DFT results

HfO2(-111) (monoclinic, hydroxylated, terminal OH 2.3/nm², bridging OH 2.3/nm²), band of the antisymmetric C-H stretch of CH2 bonded to Al and C (mixed with the antisymmetric C-H stretch of CH3 bonded to C; one mode per cell) at the reacting site after the step O-H* + AlEt3 → O-AlEt2* + C2H6, computational cell 1.3 nm² in area by r2SCAN+rVV10 (remark: the product may have lower forms) → mean length of the stretching bonds 1.099 Å, Cartesian force constant between the bond's two atoms (along the bond) 28.7 eV/Å², share of the named motion in the band 58 %
amorphous SiO2 grafted with 4.1 Si-CH3 per nm², recoil ejection of Si from the surface, Si atom 5.60 Å below the topmost atom, with 4 Si-O bonds to the surface, recoil along the outward surface normal, 1.45 nm² cell, 0 K by r2SCAN+rVV10 on r2SCAN geometries (remark: not checked against measurements; a learned potential made the glass) → frozen-atom removal energy (to take neutral Si far away with every atom frozen) 21.41 eV